Ni23Ge6Se4 (C222, #21) was studied in r2SCAN+rVV10, where its formation energy equals -0.24 eV per atom.

Pd5AgAu3In (P4/nmm, #129) was studied in r2SCAN, where its formation energy equals -0.26 eV per atom.

Within r2SCAN, Pt3Au (R-3m, #166) is found to have a formation energy of 0.03 eV per atom.

HfZr2CTe (Cmcm, #63) was studied in r2SCAN, where its formation energy equals -0.87 eV per atom.

Within r2SCAN, sodium metasilicate (Na2SiO3) (Cc, #9) is found to have a formation energy of -2.50 eV per atom. Measurements on Na2SiO3 (Cmc21) find a formation enthalpy of -1528 kJ/mol, or -2.639 eV/atom (crystalline state).

Within r2SCAN, LuCuS2 (P63mc) is found to have a formation energy of -1.55 eV per atom.

Within r2SCAN+rVV10, Y2Te5O13 (P-1, #2) is found to have a formation energy of -1.91 eV per atom.

Within r2SCAN, BaCo2Al9 (P6/mmm, #191) is found to have a formation energy of -0.42 eV per atom.

benitoite-type BaTiSi3O9 was studied in r2SCAN, where its formation energy equals -3.20 eV per atom.

LuPt (Pm-3m, #221) was studied in r2SCAN, where its formation energy equals -1.33 eV per atom. As measured, LuPt (Pnma) has a formation enthalpy of -236.8 kJ/mol (298 K, high temperature calorimetry).

LiZn6Mo16TcO56 (P1, #1) was studied in r2SCAN, where its formation energy equals -1.96 eV per atom.

Within HSE06+D3, antimony selenide (Sb2Se3) (Pnma, #62) is found to have a formation energy of -0.28 eV per atom. Experiment gives it a formation enthalpy of -128.7 kJ/mol (298.15 K).

Within r2SCAN, CoGa2 (P4/mmm) is found to have a formation energy of -0.20 eV per atom.

Within HSE06, Ho15Ga29Sb (Cm) is found to have a formation energy of -0.71 eV per atom.

Ca3MgO4 (Cmmm, #65) was studied in PBE0, where its formation energy equals -2.89 eV per atom.

lithium orthotantalate (Li3TaO4) (Pnma, #62) was studied in r2SCAN, where its formation energy equals -2.66 eV per atom.

Within r2SCAN, HfFe6Ga6 (Immm, #71) is found to have a formation energy of -0.25 eV per atom.

Within r2SCAN, ZnGa6ON6 (P6_3, #173) is found to have a formation energy of -0.77 eV per atom.

Within r2SCAN+D4, Th2HfTe6 (R-3, #148) is found to have a formation energy of -1.22 eV per atom.

PtAlO2 (R-3m) was studied in LDA, where its formation energy equals -2.29 eV per atom.

Ni4AlGeSi2 (P1, #1) was studied in r2SCAN, where its formation energy equals -0.40 eV per atom.

Within r2SCAN, La2RuN3 (Immm, #71) is found to have a formation energy of -1.11 eV per atom.

CaMg4Se5 (I4/m, #87) was studied in r2SCAN, where its formation energy equals -1.61 eV per atom.

Within r2SCAN+rVV10, Sr2Ir3Ge3 (P6_3/mcm, #193) is found to have a formation energy of -0.38 eV per atom.

Within r2SCAN+U, Ti21W2O48 (P2/m) is found to have a formation energy of -3.14 eV per atom.

Rb2Sr3Si4Te4O24 (R-3, #148) was studied in r2SCAN+rVV10, where its formation energy equals -2.25 eV per atom.

ZnSO4 (Pnma) was studied in r2SCAN, where its formation energy equals -1.54 eV per atom. Measurements on it find a formation enthalpy of -982.8 kJ/mol (orthorhombic, 298 K).

Ir13Al12Si16 (Pm-3m, #221) was studied in r2SCAN, where its formation energy equals -0.65 eV per atom.

Ca2SnTe3 (P-3m1, #164) was studied in r2SCAN, where its formation energy equals -1.34 eV per atom.

InGa2P3 (Cc, #9) was studied in r2SCAN, where its formation energy equals -0.46 eV per atom.

Be2PI (I-42d, #122) was studied in r2SCAN, where its formation energy equals -0.35 eV per atom.

Ag2BeHfTe4 (P-42m, #111) was studied in HSE06, where its formation energy equals -0.55 eV per atom.